First-principles data

[LDA] ScHBrI (space group R3m): harmonic mean of the directional hole effective masses = 0.897 m_0, isotropic shear modulus μ (Hill approximation) = 22.67 GPa, polycrystalline Young's modulus (Hill) = 56.40 GPa, second-order elastic constant C11 = 122.2 GPa, second-order elastic constant C12 = 29.44 GPa
[r²SCAN] Mg4Zn2S4TeSe (space group Cm): harmonic mean of the directional hole effective masses = 0.699 m_0, maximum zone-centre phonon frequency ω_max of the modelled cell = 351.7 cm⁻¹, mixing energy relative to Mg₂ZnS₂Se and Mg₂ZnS₂Te in the Cmc21 structure = 4.594 meV per atom
[OFR2] Ba3PbTa2O9 (space group P-3m1): harmonic mean of the directional hole effective masses = 0.549 m_0
[TASK] In₂GaTeSe₂ (space group P3m1): harmonic mean of the directional hole effective masses = 0.354 m_0
[revTPSS] RbPbSbBr₄Cl₂ (space group C2) (remark: doubtful): harmonic mean of the directional hole effective masses = 3.946 m_0
[rMGGAC] HgHfI₆ (space group R3̄): harmonic mean of the directional hole effective masses = 0.763 m_0
[rVV10] InSbCl₆ (space group P312): harmonic mean of the directional hole effective masses = 1.387 m_0, isotropic shear modulus μ (Hill approximation) = 5.75 GPa, polycrystalline Young's modulus (Hill) = 15.08 GPa, second-order elastic constant C11 = 29.79 GPa, second-order elastic constant C12 = 14.34 GPa
[r2SCAN+D4] GaAlB₃N₅ (space group R3m): harmonic mean of the directional hole effective masses = 0.949 m_0
[LDA] NaCdCl₃ (space group Pm3̄m): harmonic mean of the directional hole effective masses = 0.505 m_0
[PBEsol] Nb₂RuNiSn₂ (space group I4̄2d) (remark: doubtful: the gap is so narrow that the bands may be inverted): harmonic mean of the directional hole effective masses = 0.434 m_0
[r2SCAN+rVV10] Li₂ReBr₂Cl₄ (space group P1̄) (remark: not the ground state; doubtful): harmonic mean of the directional hole effective masses = 1.646 m_0
[r²SCAN] CaY4Se7 (space group Cm): harmonic mean of the directional hole effective masses = 0.555 m_0, isotropic shear modulus μ (Hill approximation) = 29.01 GPa, polycrystalline Young's modulus (Hill) = 75.31 GPa, Poisson's ratio from the Hill-averaged bulk and shear moduli = 0.298, polycrystalline P-wave velocity = 4.497 km/s
[LDA+U] CsMgZnBO₃Br₂ (space group R3) (remark: doubtful): harmonic mean of the directional hole effective masses = 2.053 m_0
[r²SCAN] Pb₃HgSTe₃ (space group Pm): harmonic mean of the directional hole effective masses = 0.297 m_0, maximum zone-centre phonon frequency ω_max of the modelled cell = 209.4 cm⁻¹
[rVV10] Au₄S₄IBr₃ (space group P1) (remark: doubtful: the gap is so narrow that the bands may be inverted): harmonic mean of the directional hole effective masses = 1.501 m_0
[PBEsol] MgGaAlS₂Te₂ (space group P1): harmonic mean of the directional hole effective masses = 1.010 m_0, isotropic shear modulus μ (Hill approximation) = 17.01 GPa, polycrystalline Young's modulus (Hill) = 43.65 GPa, maximum zone-centre phonon frequency ω_max of the modelled cell = 414.6 cm⁻¹, Poisson's ratio from the Hill-averaged bulk and shear moduli = 0.283, polycrystalline P-wave velocity = 3.790 km/s
[AM05] YAlV₂O₈ (space group I4̄): harmonic mean of the directional hole effective masses = 1.673 m_0
[LDA] Zn₂SeCl₂ (space group P3̄m1): harmonic mean of the directional hole effective masses = 0.401 m_0, isotropic shear modulus μ (Hill approximation) = 19.64 GPa, polycrystalline Young's modulus (Hill) = 50.49 GPa, second-order elastic constant C11 = 110.8 GPa, second-order elastic constant C12 = 39.12 GPa
[TASK] MgAl2GeN4 (space group I-42m) (remark: doubtful): harmonic mean of the directional hole effective masses = 0.774 m_0
[r²SCAN] Ba2ZnH6 (space group P-3m1): harmonic mean of the directional hole effective masses = 0.579 m_0
[r²SCAN] Mg₃Hf₂TiIr₃Al₃ (space group Imm2) (remark: doubtful): harmonic mean of the directional hole effective masses = 0.681 m_0
[HSE06] CaMgHgF₆ (space group Imm2) (remark: doubtful): harmonic mean of the directional hole effective masses = 3.621 m_0
[r²SCAN] ZnSiN2 (space group I-42d): harmonic mean of the directional hole effective masses = 1.183 m_0
[r2SCAN+SOC] Rb₃La₃S₃Te₂Se (space group Cm): harmonic mean of the directional hole effective masses = 0.754 m_0
[EV93] Al₂In₂AsSb₃ (space group C2): harmonic mean of the directional hole effective masses = 0.140 m_0
[GFN1-xTB (tight binding)] InB3N4 (space group P-43m): harmonic mean of the directional hole effective masses = 1.077 m_0, isotropic shear modulus μ (Hill approximation) = 123.6 GPa, polycrystalline Young's modulus (Hill) = 318.3 GPa, second-order elastic constant C11 = 382.3 GPa, second-order elastic constant C12 = 182.7 GPa
[PBEsol] Ca2PI (space group R3m): harmonic mean of the directional hole effective masses = 1.006 m_0, isotropic shear modulus μ (Hill approximation) = 14.87 GPa, polycrystalline Young's modulus (Hill) = 39.04 GPa, second-order elastic constant C11 = 71.12 GPa, second-order elastic constant C12 = 22.20 GPa
[PBEsol] Hf2SnSiO8 (space group Cmm2): harmonic mean of the directional hole effective masses = 2.023 m_0, isotropic shear modulus μ (Hill approximation) = 113.8 GPa, polycrystalline Young's modulus (Hill) = 292.2 GPa, Poisson's ratio from the Hill-averaged bulk and shear moduli = 0.284, polycrystalline P-wave velocity = 6.938 km/s
[PBEsol] ScIn₂AlN₄ (space group R3̄m): harmonic mean of the directional hole effective masses = 0.575 m_0, isotropic shear modulus μ (Hill approximation) = 117.0 GPa, polycrystalline Young's modulus (Hill) = 294.7 GPa, second-order elastic constant C11 = 382.4 GPa, second-order elastic constant C12 = 131.8 GPa
[r²SCAN] MgHgZn2S4 (space group P3m1): harmonic mean of the directional hole effective masses = 0.529 m_0
[PBEsol] Cs₃AuBr₂ (space group I4/mmm): harmonic mean of the directional hole effective masses = 0.797 m_0, isotropic shear modulus μ (Hill approximation) = 5.34 GPa, polycrystalline Young's modulus (Hill) = 13.90 GPa, second-order elastic constant C11 = 18.58 GPa, second-order elastic constant C12 = 13.35 GPa
[LDA] MgSbS2I (space group C2/m): harmonic mean of the directional hole effective masses = 0.548 m_0